Formula, Symmetry, Functional, ΔEf [eV per atom]
HfZr2Ga2, No. 127, SevenNet-l3i5 (machine-learned potential), -0.53
Sr2ZnHg2Al, No. 187, PET-MAD-S 1.6 (machine-learned potential), -0.41